First-principles data

formula	system	functional	remark	result
aqueous cleavage of the Ge-Ge bond of Ge(OH)₃-GeH₃ (a cluster model of germanium) by HF with H₃O⁺	associative route in 1 M pre-associated etchant with 3 extra explicit solvent waters	PBE0-D3(BJ)/SMD//B3LYP-D4	this method missed its lab check; the change with temperature is unreliable; ωB97M-V's barriers for Ge and SiGe are far above those from measured etch rates	log10 of the Eyring rate per bond in s⁻¹ (80 °C, 1 mol/L of preassociated etchant) -14.6
aqueous oxidation of the Si-Si bond of Si(OH)3-SiH2CH3 (a cluster model of carbon-doped silicon) by HO2⁻	explicit solvation by 3 extra waters, 1 molar etchant, oxidation in more than one elementary step	LC-ωPBE-D3(BJ)/SMD//B3LYP-D4	this method missed its lab check; the change with temperature is unreliable	log10 of the Eyring rate per bond in s⁻¹ (80 °C, 1 mol/L of etchant) 3.4
HF₂⁻ attack on a Sc(OH)₂(H₂O)-NHSc(OH)₂(H₂O) cluster representing ScN with Sc–N bond rupture in aqueous medium	3 additional explicit H₂O, etchant at 1 mol L⁻¹, path starting with binding of the new group at the metal center	ωB97M-V/C-PCM//B3LYP-D4	this method missed its lab check; the change with temperature is unreliable; the metal has fewer neighbors than in many solids, so may react far more easily than its film; the metal may hold too few waters; ωB97M-V's barriers on metals are below measured ones; forms with a further bridge, which can be much lower, were left out	log10 of the Eyring rate per bond in s⁻¹ (80 °C, 1 mol/L of etchant) 4.9
aqueous cleavage of the Si-P bond of SiH2(OH)-PH2 (a cluster model of phosphorus-doped silicon) by F⁻ with NH4⁺	associative route in 1 M pre-associated etchant with 3 extra explicit solvent waters	PBE0-D3(BJ)/SMD//B3LYP-D4	this method missed its lab check; the change with temperature is unreliable	log10 of the Eyring rate per bond in s⁻¹ (80 °C, 1 mol/L of preassociated etchant) 4.8
rupture of the Si-N bond of SiF₃-NHSiH₃ (cluster model of silicon nitride) by CH3COOH in aqueous solution	with 3 extra explicit water molecules and 1 M etchant, via an associative route	r2SCAN-D4/SMD//B3LYP-D4	this method missed its lab check; another of the molecules may react from a side branch more easily; ωB97M-V's Si-N barriers are far below those from measured etch rates	log10 of the Eyring rate per bond in s⁻¹ (25 °C, 1 mol/L of etchant) 5.6
the aqueous cleavage of the B-N bond of B(OH)2-NHBH2 (a cluster model of boron nitride) by water	3 further explicit waters, in pure water, associative path	LC-ωPBE-D3(BJ)/SMD//B3LYP-D4	this method missed its lab check; the change with temperature is unreliable; a lower path may exist	log10 of the Eyring rate per bond in s⁻¹ (80 °C, in pure water) -2.2; log10 of the Eyring rate per bond in s⁻¹ (160 °C, in pure water) -0.9
aqueous cleavage of the Si-O bond of SiH(SiH3)2-OH (a cluster model of silicon) by acid hydrolysis with H3O⁺	with 3 extra explicit water molecules and 1 M etchant, via an associative route	ωB97M-V/C-PCM//B3LYP-D4	this method missed its lab check; the change with temperature is unreliable; probably too high, as the hydronium must stay beside the bond	log10 of the Eyring rate per bond in s⁻¹ (80 °C, 1 mol/L of etchant) 3.9; log10 of the Eyring rate per bond in s⁻¹ (160 °C, 1 mol/L of etchant) 3.9
the aqueous cleavage of the Si-Si bond of SiH2(SiH3)-SiH3 (a cluster model of silicon) by HF	6 further explicit waters, etchant at 1 mol/L, associative path	LC-ωPBE-D3(BJ)/SMD//B3LYP-D4	this method missed its lab check; the change with temperature is unreliable	log10 of the Eyring rate per bond in s⁻¹ (80 °C, 1 mol/L of etchant) -6.0
oxidation of the Si-Si bond in the SiF₃-Si(SiH₃)(GeH₃)₂ cluster (a model for SiGe) by CH3C(O)OOH in aqueous medium	explicit solvation by 3 extra waters, 1 molar etchant, oxidation in more than one elementary step	ωB97M-V/C-PCM//B3LYP-D4	this method missed its lab check; the change with temperature is unreliable	log10 of the Eyring rate per bond in s⁻¹ (80 °C, 1 mol/L of etchant) 3.8
H₃O⁺-assisted hydrolysis of Ge(OH)₃–SiH₃ (a cluster mimicking SiGe) at the Ge–Si bond in water	dissociative reaction path, 1 M etchant, 3 added explicit waters	PBE0-D3(BJ)/SMD//B3LYP-D4	this method missed its lab check; the change with temperature is unreliable; probably too high, as the hydronium must stay beside the bond; ωB97M-V's barriers for Ge and SiGe are far above those from measured etch rates	log10 of the Eyring rate per bond in s⁻¹ (80 °C, 1 mol/L of etchant) -21.4; log10 of the Eyring rate per bond in s⁻¹ (160 °C, 1 mol/L of etchant) -16.9
HF-induced splitting of GeH₂(SiH₃)-SiH₃ (SiGe model cluster) at its Ge–Si bond under aqueous conditions	no further explicit solvent waters, etchant at 1 M, direct pathway, no adduct	r2SCAN-D4/SMD//B3LYP-D4	this method missed its lab check; the change with temperature is unreliable; ωB97M-V's barriers for Ge and SiGe are far above those from measured etch rates	log10 of the Eyring rate per bond in s⁻¹ (80 °C, 1 mol/L of etchant) -15.4
oxidative attack of HO₂⁻ on the Si–Si bond of the Si(SiH₃)F₂–SiH₃ cluster model of Si in water	explicit solvation by 4 extra waters, 1 molar etchant, oxidation in more than one elementary step	PBE0-D3(BJ)/SMD//B3LYP-D4	this method missed its lab check; the change with temperature is unreliable; a deeper minimum may come first, from which it would be higher	log10 of the Eyring rate per bond in s⁻¹ (80 °C, 1 mol/L of etchant) 8.0
the aqueous cleavage of the Zr-O bond of Zr(OH)3-OZr(OH)3 (a cluster model of ZrO2) by acid hydrolysis with H3O⁺	1 further explicit water, etchant at 1 mol/L, hydrolysis	r2SCAN-D4/SMD//B3LYP-D4	this method missed its lab check; the change with temperature is unreliable; a structure keeps a stray imaginary mode; the metal has fewer neighbors than in many solids, so may react far more easily than its film; the metal may hold too few waters; with so few waters the barrier may be far off; ωB97M-V's barriers on metals are below measured ones; forms with a further bridge, which can be much lower, were left out	log10 of the Eyring rate per bond in s⁻¹ (80 °C, 1 mol/L of etchant) 5.2; log10 of the Eyring rate per bond in s⁻¹ (160 °C, 1 mol/L of etchant) 6.5
HF₂⁻ attack on a Ge(OH)₃-OGe(OH)₃ cluster representing GeO₂ with Ge–O bond rupture in aqueous medium	with 4 extra explicit water molecules and 1 M etchant, via an associative route	PBE0-D3(BJ)/SMD//B3LYP-D4	this method missed its lab check; the change with temperature is unreliable	log10 of the Eyring rate per bond in s⁻¹ (80 °C, 1 mol/L of etchant) 8.0
aqueous cleavage of the Si-Si bond of SiF-Si at a corner of a ten-atom cage cut from silicon and capped with H, as on a (111) face (a cluster model of silicon) by water (helped by NH3)	with 3 extra explicit water molecules and 1 M etchant, via an associative route	ωB97M-V/C-PCM//B3LYP-D4	this method missed its lab check; the change with temperature is unreliable	log10 of the Eyring rate per bond in s⁻¹ (80 °C, 1 mol/L of etchant) 3.2
Si-N bond-breaking reaction in wet etching of silicon nitride (modeled as a Si(OH)₃-NHSi(OH)₃ cluster) by aqueous OH⁻ with N(CH₃)₄⁺	associative route in 1 M pre-associated etchant with 3 extra explicit solvent waters	r2SCAN-D4/SMD//B3LYP-D4	this method missed its lab check; the change with temperature is unreliable; ωB97M-V's Si-N barriers are far below those from measured etch rates	log10 of the Eyring rate per bond in s⁻¹ (80 °C, 1 mol/L of preassociated etchant) 5.4
oxidative attack of Br₂ on the In–N bond of the InCl₂(H₂O)–NH₂ cluster model of InN in water	explicit solvation by 3 extra waters, 1 molar etchant, oxidation in more than one elementary step	r2SCAN-D4/SMD//B3LYP-D4	this method missed its lab check; the change with temperature is unreliable; rough, as its top isn't a saddle; the metal has fewer neighbors than in many solids, so may react far more easily than its film; the metal may hold too few waters; ωB97M-V's barriers on metals are below measured ones	log10 of the Eyring rate per bond in s⁻¹ (80 °C, 1 mol/L of etchant) 1.1
the aqueous cleavage of the Si-H bond of Si(SiH3)3-H (a cluster model of silicon) by HF2⁻	4 further explicit waters, etchant at 1 mol/L, associative path	PBE0-D3(BJ)/SMD//B3LYP-D4	this method missed its lab check; the change with temperature is unreliable	log10 of the Eyring rate per bond in s⁻¹ (80 °C, 1 mol/L of etchant) -1.2
rupture of the Si–O bond of SiF₃-OSi(OH)₃ (a molecular model of SiO₂) on attack by acetic acid in water	with 3 extra explicit water molecules and 1 M etchant, via an associative route	ωB97M-V/C-PCM//B3LYP-D4	this method missed its lab check; the change with temperature is unreliable	log10 of the Eyring rate per bond in s⁻¹ (80 °C, 1 mol/L of etchant) 1.9
neutral aqueous hydrolysis of AlCl₂(H₂O)–NH₂ (a cluster mimicking AlN) at the Al–N bond	pure-water hydrolysis, 3 explicit water molecules added	PBE0-D3(BJ)/SMD//B3LYP-D4	this method missed its lab check; the change with temperature is unreliable; the metal has fewer neighbors than in many solids, so may react far more easily than its film; the metal may hold too few waters; ωB97M-V's barriers on metals are below measured ones	log10 of the Eyring rate per bond in s⁻¹ (80 °C, in pure water) 7.0; log10 of the Eyring rate per bond in s⁻¹ (160 °C, in pure water) 6.8
SiH(OSiH₃)₂-SiH₃ as a cluster model of native oxide on Si, Si-Si bond oxidized by H₂O₂(aq) with NH₃(aq)	stepwise oxidation mechanism, with 3 additional explicit waters, etchant as a preformed complex at 1 M	r2SCAN-D4/SMD//B3LYP-D4	this method missed its lab check; the change with temperature is unreliable; rough, as its top isn't a saddle	log10 of the Eyring rate per bond in s⁻¹ (80 °C, 1 mol/L of preassociated etchant) 3.8
HF₂⁻ attack on an Al(OH)F(H₂O)-NHAl(OH)₂(H₂O) cluster representing AlN with Al–N bond rupture in aqueous medium	3 additional explicit H₂O, etchant at 1 mol L⁻¹, path starting with binding of the new group at the metal center	PBE0-D3(BJ)/SMD//B3LYP-D4	this method missed its lab check; the change with temperature is unreliable; rough, as its top isn't a saddle; the metal has fewer neighbors than in many solids, so may react far more easily than its film; the metal may hold too few waters; ωB97M-V's barriers on metals are below measured ones; forms with a further bridge, which can be much lower, were left out	log10 of the Eyring rate per bond in s⁻¹ (80 °C, 1 mol/L of etchant) 7.4
HF-induced splitting of SiF₃-OSiH₃ (SiO₂ model cluster) at its Si–O bond under aqueous conditions	with 2 extra explicit water molecules and 1 M etchant, via an associative route	ωB97M-V/C-PCM//B3LYP-D4	this method missed its lab check; the change with temperature is unreliable	log10 of the Eyring rate per bond in s⁻¹ (80 °C, 1 mol/L of etchant) 2.5
the aqueous cleavage of the Hf-N bond of HfF3-NHHf(OH)3 (a cluster model of the oxidised surface of a nitride of Hf) by F⁻	3 further explicit waters, etchant at 1 mol/L, a path on which the metal first binds the new group	r2SCAN-D4/SMD//B3LYP-D4	this method missed its lab check; the change with temperature is unreliable; the metal has fewer neighbors than in many solids, so may react far more easily than its film; the metal may hold too few waters; ωB97M-V's barriers on metals are below measured ones; forms with a further bridge, which can be much lower, were left out	log10 of the Eyring rate per bond in s⁻¹ (80 °C, 1 mol/L of etchant) -0.4
HBr-induced splitting of Cd(OH)(H₂O)₂-SH (CdS model cluster) at its Cd–S bond under aqueous conditions	via initial addition of the incoming ligand to the metal, 1 M etchant as a preformed complex, 3 added explicit waters	LC-ωPBE-D3(BJ)/SMD//B3LYP-D4	this method missed its lab check; the change with temperature is unreliable; the metal has fewer neighbors than in many solids, so may react far more easily than its film; the metal may hold too few waters; ωB97M-V's barriers on metals are below measured ones	log10 of the Eyring rate per bond in s⁻¹ (80 °C, 1 mol/L of preassociated etchant) 4.5
the aqueous cleavage of the Si-N bond of Si(NH2)3-NHSi(OH)3 (a cluster model of silicon nitride) by HF with H3O⁺	3 further explicit waters, etchant at 1 mol/L, its parts already together, associative path	ωB97M-V/C-PCM//B3LYP-D4	this method missed its lab check; the change with temperature is unreliable; probably overstates the barrier, as another protonated group would leave first; ωB97M-V's Si-N barriers are far below those from measured etch rates	log10 of the Eyring rate per bond in s⁻¹ (80 °C, 1 mol/L of preassociated etchant) 2.6
the aqueous cleavage of the Si-Si bond of Si(OH)3-Si(SiH3)2GeH3 (a cluster model of SiGe) by HF	3 further explicit waters, etchant at 1 mol/L, associative path	ωB97M-V/C-PCM//B3LYP-D4	this method missed its lab check; the change with temperature is unreliable	log10 of the Eyring rate per bond in s⁻¹ (80 °C, 1 mol/L of etchant) 2.2
Ge–Si bond-breaking reaction in the etching of SiGe by aqueous OH⁻ with N(CH₃)₄⁺, modeled by the Ge(OH)₃-SiH₃ cluster	associative route in 1 M pre-associated etchant with 3 extra explicit solvent waters	PBE0-D3(BJ)/SMD//B3LYP-D4	this method missed its lab check; the change with temperature is unreliable; ωB97M-V's barriers for Ge and SiGe are far above those from measured etch rates	log10 of the Eyring rate per bond in s⁻¹ (80 °C, 1 mol/L of preassociated etchant) 0.5
aqueous-phase Si–N bond breaking by HF in silicon nitride modeled by the Si(NH₂)₃-NH₂ cluster	with 6 extra explicit water molecules and 1 M etchant, via an associative route	ωB97M-V/C-PCM//B3LYP-D4	this method missed its lab check; the change with temperature is unreliable; ωB97M-V's Si-N barriers are far below those from measured etch rates	log10 of the Eyring rate per bond in s⁻¹ (80 °C, 1 mol/L of etchant) 6.6
reaction of NH₂OH, via its O atom, with the WO₃ cluster model WO₂(OH)-OWO₂OH that breaks the W–O bond in aqueous solution	3 additional explicit H₂O, etchant at 1 mol L⁻¹, path starting with binding of the new group at the metal center	ωB97M-V/C-PCM//B3LYP-D4	this method missed its lab check; the change with temperature is unreliable; the metal has fewer neighbors than in many solids, so may react far more easily than its film; the metal may hold too few waters; ωB97M-V's barriers on metals are below measured ones; forms with a further bridge, which can be much lower, were left out	log10 of the Eyring rate per bond in s⁻¹ (80 °C, 1 mol/L of etchant) 6.0
aqueous-phase oxidation of SiF₂-Si at its Si-Si bond (edge site, H-passivated Si10 cluster, (100) model) by H₂O₂ with NH₃	stepwise oxidation mechanism, with 3 additional explicit waters, etchant as a preformed complex at 1 M	ωB97M-V/C-PCM//B3LYP-D4	this method missed its lab check; the change with temperature is unreliable	log10 of the Eyring rate per bond in s⁻¹ (80 °C, 1 mol/L of preassociated etchant) 5.5
the aqueous cleavage of the Si-Ge bond of Si(OH)-Ge at a corner of a ten-atom cage cut from silicon and capped with H, as on a (111) face, with Si elsewhere (a cluster model of SiGe) by F⁻	3 further explicit waters, etchant at 1 mol/L, associative path	PBE0-D3(BJ)/SMD//B3LYP-D4	this method missed its lab check; the change with temperature is unreliable; ωB97M-V's barriers for Ge and SiGe are far above those from measured etch rates	log10 of the Eyring rate per bond in s⁻¹ (80 °C, 1 mol/L of etchant) 2.4